First-principles data

RPBE//rev-vdW-DF2 run on Ti(N(CH3)2)2Cl2 adsorbed on Al-terminated Al3Ti(110) (remark: the same calculation in rev-vdW-DF2 missed its lab check) finished: surface binding energy of the adsorbate, E_b (negative if bound) = -0.17 eV, formation energy w.r.t. Ti(s) + CH4(g) + NH3(g) + HCl(g) + H2(g) = 0.87 eV
PBEsol on rescaled r2SCAN geometries run on Cu (copper) [Fm-3m], isolated [100] nanowire with a diameter of 1.35 nm, made, 45 atoms per repeat finished: g(E_F), electronic density of states per atom at the Fermi level = 0.290 states/(eV atom)
B2GP-PLYP-D3(BJ)//ωB97X-D3(BJ) run on the gas-phase ion-pair formation e⁻ + Al(OAc) → Al⁺ + OAc⁻ + e⁻ (remark: not checked against measurements) finished: thermochemical threshold at 0 K = 8.03 eV
rev-vdW-DF2 run on Ni(CH2CHCH2)(CH2CHCH) adsorbed on Ni-terminated δ-Ni2Si(100) (axes b < a < c) (remark: this method missed its lab check) finished: formation energy relative to Ni(s), CH4(g) and H2(g) = 4.81 eV
RPBE//rev-vdW-DF2 run on reaction Ru(C6H6)(chd)(g) + 3 CH3OH(g) → Ru(s) + 2 cyclo[CH2CH2CH2CH2CHCH](g) + 3 HCHO(g), chd: 1,3-cyclohexadiene (remark: this method missed its lab check, putting depositions too far uphill) finished: electronic contribution to the reaction energy = -0.04 eV, reaction free energy at 200 °C with each gas at 1 bar = -0.88 eV, reaction free energy at 300 °C with each gas at 1 bar = -1.01 eV, reaction free energy at 400 °C with each gas at 1 bar = -1.14 eV
r2SCAN + SOC + Boltzmann transport with a constant mean free path run on kingstonite (Rh3S4) [C2/m], r2SCAN structure, axes c < a < b (remark: not checked against measurements) finished: three-axis average of the transverse orbital MR at a field-mean free path product of 100 T nm = 0.82 %, three-axis average of the transverse orbital MR at a field-mean free path product of 1000 T nm = 29 %, longitudinal orbital MR (three-axis average, field × mean free path = 100 T nm) = 0.46 %, longitudinal orbital MR (three-axis average, field × mean free path = 1000 T nm) = 20 %
HSE06 run on a regular C-C bond near the interface of SiO2 on the polar faces of 4H-SiC (model 4), 1.1 Å into the 4H-SiC from interface 1, the Si face, (0001), of 4H-SiC against SiO2, total charge 0, reaction: C-C + H2 → C-H + H-C (remark: one path at one site in one model; not checked against measurements) finished: forward energy barrier = 3.42 eV, E_a,rev = 3.75 eV, ΔE = E_final − E_initial = -0.33 eV
r2SCAN+rVV10 run on w-AlN with 6.25% Hf and 2.08% compensating vacancies on the cation sublattice, (0001) film at +2% biaxial strain, one quasi-random Al44Hf3N48 cell (remark: the same calculation in HSE06 missed its lab check) finished: calculated electronic band gap (counting any defect levels) = 3.09 eV
PBE0-D3(BJ)/SMD//B3LYP-D4 with 12 explicit outer waters run on reaction of [CrF2(H2O)4]⁺ with F⁻ in water to give dissolved [CrF3(H2O)3] and H2O (remark: the same calculation in ωB97M-V/SMD missed its lab check; the method's mean absolute error on like measurements is 2.2 log units) finished: decadic logarithm of the complexation constant at 25 °C = 2.4
r2SCAN+rVV10 run on one Na atom on free-standing monolayer h-BN with a divacancy (remark: this method missed its lab check) finished: E_sheet + E_free atom − E_sheet+atom at the most stable site = 3.71 eV, transition-state energy for penetration relative to the free atom = -1.61 eV, most favourable site energy per Na atom relative to bulk Na = -2.58 eV, energy at the through-sheet saddle point with respect to bulk sodium = -0.47 eV, energy change from an adatom on the pristine sheet to the most stable site = -3.57 eV, energy at the through-sheet saddle point with respect to an adatom on the defect-free sheet = -1.47 eV
r2SCAN+rVV10 run on cluster of 4 iridium atoms on the (101) face of α-cristobalite SiO2 bearing 4.9 silicon-bound CH3 groups per square nanometer, lowest heaped or upright form finished: closest Ir···Ir contact within the cluster = 2.28 Å, minimum distance to surface O atoms = 2.15 Å, overall charge state of the cluster from Bader charge analysis = -0.06 e, total Hirshfeld spin moment of the cluster = 1.9 μB, cluster adhesion energy referenced to the unrelaxed gas-phase cluster in its supported shape (positive means bound) = 1.67 eV
HSE06 run on regular O atom near the interface of amorphous Al2O3 on β-Ga2O3(-201), 5.4 Å into the amorphous Al2O3 from interface 2, total charge +1, reaction: O-H → H on another O, sought towards the channel's middle (remark: one path at one site in one model; the reactants have a lower arrangement; the products have a lower arrangement; not checked against measurements) finished: ΔE = E_final − E_initial = 0.40 eV
HSE06 on r2SCAN geometries run on amorphous InGaZnO4, Ga atom (bonded to 4 O; 3.43 Å from the defect) at an O vacancy (charge +2; the missing O was bonded to 1 In, 1 Ga and 2 Zn; nearest metals Zn at 1.9 Å, Ga at 2.4 Å, Zn at 2.5 Å, In at 2.6 Å and Ga at 3.4 Å) (remark: such values missed their lab check; a learned potential made the glass; includes a lasting rearrangement of the glass) finished: ⁷¹Ga quadrupole coupling C_Q (eQV_zz/h) = -17.2 MHz
B3LYP-D4/C-PCM run on first transition state for Si–N bond cleavage in Si(NH2)3-NHSi(CH3)3 (SiCN cluster model) by H3PO4 in water, 3 further explicit waters, etchant at 1 mol/L, associative path; at this point: Si-O forms finished: Si–N(leaving group) distance = 1.726 Å, magnitude of the imaginary vibrational frequency = 108 cm^-1, incipient Si–O bond length = 2.387 Å, angle of the bond being formed to the leaving-group bond = 84 °
r2SCAN+rVV10 run on S substituting for Si at the coincidence interface of C54 TiSi2(001) with two sheets of graphene, substituting for Si 1.1 Å from the interface plane, one solute atom per 0.59 nm², matched at 1:4 surface cells, rotated by 0.1°, graphene strained by -2.8% and -3.4%, with a the shortest axis and c the longest (remark: not checked against measurements; an idealized interface, with no sites tried inside the graphene) finished: E_seg relative to a substitutional site in bulk TiSi2 (negative if bound) = -0.68 eV
PBE0-D3(BJ) run on the gas-phase reaction [Ga(SH)3]2 → 2 Ga(SH)3 (remark: not checked against measurements) finished: enthalpy change of dissociation at 298 K = 100.2 kJ/mol, ΔS of reaction at T = 298 K and p = 1 bar = 170 J/(mol K)
detailed balance with unit sticking on optB88-vdW//rev-vdW-DF2 run on SiBr2 adspecies on the Si termination of Mo5Si3(110) (remark: the same calculation in rev-vdW-DF2 missed its lab check on binding energies) finished: log₁₀ of the desorption rate coefficient in s⁻¹ at 200 °C = -10.0, log₁₀ of the desorption rate coefficient in s⁻¹ at 300 °C = -5.3, log₁₀ of the desorption rate coefficient in s⁻¹ at 400 °C = -2.0
B3LYP-D4/C-PCM run on fourth intermediate in the aqueous cleavage of the Ti-O bond of Ti(OH)3-OTi(OH)3 (a cluster model of TiO2) by HO2⁻ (keeping its O-O bond), 3 further explicit waters, etchant at 1 mol/L, a path on which the metal first binds the new group; at this point: with the bond whole and a new group other than water on the metal finished: Ti–O(leaving group) distance = 2.134 Å
RPBE run on diffusion of the Al self-interstitial along the metastable form of the coincidence interface of Al3Sc(111) with N-terminated wurtzite AlN(000-1), matched at 4:13 surface cells, rotated by 13.9°, AlN strained by 3.2% and 3.2% (remark: the same calculation in r2SCAN missed its lab check; an idealized interface; the clean interface may be only metastable) finished: energy of the defect at the boundary minus that of the same defect in bulk Al3Sc = -2.72 eV
transition-state theory with Eckart tunneling on ωB97M-V//ωB97X-D3(BJ) run on gas-phase silylation Cu(P(CH3)3)Cp + SiH4 → Cu(P(CH3)3)(SiH3) + CpH (remark: not checked against measurements) finished: log10(k_∞/k_coll) at 100 °C = -21.5, log10(k_∞/k_coll) at 200 °C = -17.9, log10(k_∞/k_coll) at 300 °C = -15.5, log10(k_∞/k_coll) at 400 °C = -13.8
DD-PBE0 run on O2_i molecule in a-In-Ga-Zn-O at an In:Ga:Zn atomic ratio of 1:1:2, at a site beside a void where it rests at charge 0 as a triplet O2 molecule, with O bonded to no metal, and O bonded to no metal (remark: a learned potential made the glass; not checked against measurements, and a related check on crystals missed; one site in one model) finished: defect correlation energy U_eff = -0.11 eV
r2SCAN+rVV10 run on Ag adatom on free-standing 1L 1H-WSe2 with a V_W + 3V_Se defect complex of adjacent sites, cut from the upper face, where it lands from above, in a periodic sheet of 77 atoms finished: highest occupied molecular orbital (HOMO) energy with respect to the vacuum on the atom's side of the sheet = -4.88 eV, LUMO energy referenced to vacuum at the atom-bearing face = -4.52 eV
HSE06 on r2SCAN geometries run on In-Ga-Zn oxide (amorphous, 5:1:3 metal atomic ratio), O atom (bonded to 1 Ga and 2 Zn at 1.84 to 1.98 Å), defect-free, quenched sample 4 (remark: such values missed their lab check; a learned potential made the glass) finished: NQCC C_Q for ¹⁷O = 4.65 MHz
DD-r2SCAN run on wurtzite aluminum nitride, H_i, net spin 1 μB at charge 0 and 0 μB at charge -1 (remark: one charge is never the lowest (negative U); such values missed their lab check) finished: emission FWHM at 0 K for electron capture in charge state 0 = 0.79 eV, free-to-bound emission linewidth at 0 K (hole capture in charge state -1) = 0.66 eV